Computed values

We ran r²SCAN on Ag2SiO3 (P21/c) and found that its enthalpy of formation is -1.57 eV/atom. We ran r²SCAN on Mg2CdO3 (P-3m1) and found that its enthalpy of formation is -2.35 eV/atom. When Zn3MnO4 (I-42m) is calculated with r2SCAN+U, the enthalpy of formation is -1.75 eV/atom. When SiB2S3 (R-3m) is calculated with r²SCAN, the enthalpy of formation is -0.55 eV/atom. When Si2OS3 (P-31m) is calculated with r²SCAN, the enthalpy of formation is -1.28 eV/atom. We ran r²SCAN on ordered Ga0.2Al0.8As (R3m) and found that its enthalpy of formation is -0.59 eV/atom. We ran r²SCAN on CaOs3PdSb12 (R-3) and found that its enthalpy of formation is -0.27 eV/atom. We ran r²SCAN on YSb3Se6 (Pmn21) and found that its enthalpy of formation is -0.74 eV/atom. We ran r2SCAN+rVV10 on GeSbSe (C2/m) and found that its enthalpy of formation is -0.09 eV/atom. We ran r2SCAN+U on CaCoTi2O6 (R3) and found that its enthalpy of formation is -2.96 eV/atom. We ran r²SCAN on FeCo14Ge (P4/mmm) and found that its enthalpy of formation is 0.02 eV/atom. We ran r2SCANh on LaSbS3 (P21/c) and found that its enthalpy of formation is -1.43 eV/atom. We ran r2SCAN+rVV10 on Cs2InSe2I (I-4m2) and found that its enthalpy of formation is -1.32 eV/atom. When LiAgSe (R-3m) is calculated with r2SCAN+D4, the enthalpy of formation is -0.73 eV/atom. We ran HSE06 on TiIr2Zn (Fm-3m) and found that its enthalpy of formation is -0.90 eV/atom. When CsHg2AlSe4 (P3121) is calculated with r²SCAN, the enthalpy of formation is -0.81 eV/atom. When Co2Pt3O8 (P4332) is calculated with r²SCAN, the enthalpy of formation is -0.74 eV/atom. We ran r2SCAN+rVV10 on Ag3Au2Sb (P-62m) and found that its enthalpy of formation is 0.02 eV/atom. We ran r²SCAN on BaZrSi3O9 (P-6c2) and found that its enthalpy of formation is -3.29 eV/atom. We ran r2SCAN+U on Zn4NiO5 (P1) and found that its enthalpy of formation is -1.53 eV/atom. When KSbS2 (C2/c) is calculated with r²SCAN, the enthalpy of formation is -0.87 eV/atom. We ran r2SCAN+rVV10 on MgTe5 (C2) and found that its enthalpy of formation is -0.26 eV/atom. We ran r²SCAN on FeCo2 (I4/mmm) and found that its enthalpy of formation is -0.14 eV/atom. When CaPd5 (P6/mmm) is calculated with r²SCAN, the enthalpy of formation is -0.37 eV/atom. We ran HSE06 on Cs4ZnSnBi2Te2 (C2/m) and found that its enthalpy of formation is -0.71 eV/atom. We ran r²SCAN on alpha-Zr5Si4 and found that its enthalpy of formation is -0.95 eV/atom. As measured, Zr5Si4 (P41212) has a formation enthalpy of -195.3 kcal/mol, or -0.941 eV/atom (298 K). We ran r2SCAN+rVV10 on Al2WSiON4 (P3m1) and found that its enthalpy of formation is -1.57 eV/atom. When Sc6HfTa2C6N3 (P-3m1) is calculated with r²SCAN, the enthalpy of formation is -1.25 eV/atom. When Sc6TeO12 (R-3) is calculated with r²SCAN, the enthalpy of formation is -2.99 eV/atom. We ran r²SCAN on ErCoB4 (Pbam) and found that its enthalpy of formation is -0.64 eV/atom. We ran r²SCAN on IrSiAs3 (Pc) and found that its enthalpy of formation is -0.30 eV/atom. When Li4Al20O31 (R3) is calculated with r²SCAN, the enthalpy of formation is -3.16 eV/atom.